DFT results

[r²SCAN] Nd-Cu-Al compound NdCuAl [P-62m, #189]: Im ε_inter at ħω = 3 eV = 13, Im ε_inter at ħω = 5 eV = 8.2
[r²SCAN] MgPt2Cu [Cmmm]: Im ε_inter at ħω = 0.5 eV = 39, Im ε_inter at ħω = 0.75 eV = 30, Im ε_inter at ħω = 1 eV = 22, Im ε_inter at ħω = 1.25 eV = 17, Im ε_inter at ħω = 1.5 eV = 16, Im ε_inter at ħω = 2 eV = 17
[r²SCAN] strontium rhodium palladium germanide (Sr2RhPd3Ge4) [P-4m2, #115]: Im ε_inter at ħω = 3 eV = 5.5, Im ε_inter at ħω = 5 eV = 6.7
[r²SCAN] Y-Cu-Zn compound Y2CuZn5 [Cmcm, #63]: Im ε_inter at ħω = 0.5 eV = 107, Im ε_inter at ħω = 0.75 eV = 76, Im ε_inter at ħω = 1 eV = 52, Im ε_inter at ħω = 1.25 eV = 37, Im ε_inter at ħω = 1.5 eV = 21, Im ε_inter at ħω = 2 eV = 11
[r²SCAN] lanthanum platinum indium antimonide (La2Pt4InSb3) [P-4m2, #115]: Im ε_inter at ħω = 3 eV = 11, Im ε_inter at ħω = 5 eV = 8.0
[r2SCAN+rVV10] C24H24F6PS16 [P-1]: Im ε_inter at ħω = 0.5 eV = 0.15, Im ε_inter at ħω = 0.75 eV = 0.25, Im ε_inter at ħω = 1 eV = 1.8, Im ε_inter at ħω = 1.25 eV = 1.4, Im ε_inter at ħω = 1.5 eV = 0.11, Im ε_inter at ħω = 2 eV = 0.17
[r²SCAN] Mg-Nb-Ni compound MgNbNi2 [Fm-3m, #225]: Im ε_inter at ħω = 3 eV = 22, Im ε_inter at ħω = 5 eV = 4.5
[r²SCAN] Ni-Pt-Sn compound Ni2PtSn6 [P-31m, #162]: Im ε_inter at ħω = 0.5 eV = 110, Im ε_inter at ħω = 0.75 eV = 73, Im ε_inter at ħω = 1 eV = 48, Im ε_inter at ħω = 1.25 eV = 35, Im ε_inter at ħω = 1.5 eV = 28, Im ε_inter at ħω = 2 eV = 24
[r²SCAN] Sc-Ag-Sn compound ScAg2Sn [Pmmn, #59]: Im ε_inter at ħω = 0.5 eV = 32, Im ε_inter at ħω = 0.75 eV = 40, Im ε_inter at ħω = 1 eV = 38, Im ε_inter at ħω = 1.25 eV = 31, Im ε_inter at ħω = 1.5 eV = 23, Im ε_inter at ħω = 2 eV = 19
[r²SCAN] manganese silicide (Mn3Si) [Fm-3m, #225]: Im ε_inter at ħω = 3 eV = 25, Im ε_inter at ħω = 5 eV = 7.9
[r²SCAN] Y-Zn-Ga compound Y3ZnGa12 [P4/mmm, #123]: Im ε_inter at ħω = 0.5 eV = 87, Im ε_inter at ħω = 0.75 eV = 75, Im ε_inter at ħω = 1 eV = 84, Im ε_inter at ħω = 1.25 eV = 72, Im ε_inter at ħω = 1.5 eV = 53, Im ε_inter at ħω = 2 eV = 34
[r²SCAN] Pd-Pt-Bi compound Pd2PtBi [Pmma, #51]: Im ε_inter at ħω = 0.5 eV = 87, Im ε_inter at ħω = 0.75 eV = 68, Im ε_inter at ħω = 1 eV = 52, Im ε_inter at ħω = 1.25 eV = 46, Im ε_inter at ħω = 1.5 eV = 38, Im ε_inter at ħω = 2 eV = 27
[r2SCAN+rVV10] rock-salt HoPo: Im ε_inter at ħω = 3 eV = 4.7, Im ε_inter at ħω = 5 eV = 12
[r²SCAN] magnesium germanide (Mg2Ge) [P4/nmm, #129]: Im ε_inter at ħω = 3 eV = 20, Im ε_inter at ħω = 5 eV = 6.1
[r²SCAN] SrCa2Au4 [Immm]: Im ε_inter at ħω = 0.5 eV = 37, Im ε_inter at ħω = 0.75 eV = 20, Im ε_inter at ħω = 1 eV = 17, Im ε_inter at ħω = 1.25 eV = 15, Im ε_inter at ħω = 1.5 eV = 14, Im ε_inter at ħω = 2 eV = 13
[r²SCAN] Cr-Pd-Pt compound CrPd2Pt [P4/mmm, #123]: Im ε_inter at ħω = 0.5 eV = 136, Im ε_inter at ħω = 0.75 eV = 67, Im ε_inter at ħω = 1 eV = 39, Im ε_inter at ħω = 1.25 eV = 30, Im ε_inter at ħω = 1.5 eV = 21, Im ε_inter at ħω = 2 eV = 13
[r²SCAN] Sc-Os-Zn compound Sc2OsZn [P4/mmm, #123]: Im ε_inter at ħω = 3 eV = 13, Im ε_inter at ħω = 5 eV = 12
[r²SCAN] Ta-W compound Ta3W [P2/m, #10]: Im ε_inter at ħω = 3 eV = 17, Im ε_inter at ħω = 5 eV = 16
[r²SCAN] Ta-Cr-Al compound Ta2CrAl3 [R-3m, #166]: Im ε_inter at ħω = 3 eV = 15, Im ε_inter at ħω = 5 eV = 8.8
[r²SCAN] SrLaIn4 [F-43m]: Im ε_inter at ħω = 0.5 eV = 74, Im ε_inter at ħω = 0.75 eV = 64, Im ε_inter at ħω = 1 eV = 42, Im ε_inter at ħω = 1.25 eV = 41, Im ε_inter at ħω = 1.5 eV = 28, Im ε_inter at ħω = 2 eV = 17
[r²SCAN] calcium nickel silver arsenide (Ca2Ni3AgAs4) [P-4m2, #115]: Im ε_inter at ħω = 3 eV = 9.4, Im ε_inter at ħω = 5 eV = 7.6
[r²SCAN] Heusler Co2TiSn [Fm-3m, #225]: Im ε_inter at ħω = 0.5 eV = 8.9, Im ε_inter at ħω = 0.75 eV = 7.6, Im ε_inter at ħω = 1 eV = 7.2, Im ε_inter at ħω = 1.25 eV = 11, Im ε_inter at ħω = 1.5 eV = 11, Im ε_inter at ħω = 2 eV = 25
[r²SCAN] Sc4AsPSe2 [P2/m]: Im ε_inter at ħω = 0.5 eV = 3.6, Im ε_inter at ħω = 0.75 eV = 2.0, Im ε_inter at ħω = 1 eV = 7.9, Im ε_inter at ħω = 1.25 eV = 4.7, Im ε_inter at ħω = 1.5 eV = 3.3, Im ε_inter at ħω = 2 eV = 5.2
[r²SCAN] zirconium tantalum nitride (ZrTa3N6) [P21/m, #11]: Im ε_inter at ħω = 0.5 eV = 19, Im ε_inter at ħω = 0.75 eV = 12, Im ε_inter at ħω = 1 eV = 8.2, Im ε_inter at ħω = 1.25 eV = 7.5, Im ε_inter at ħω = 1.5 eV = 5.9, Im ε_inter at ħω = 2 eV = 3.9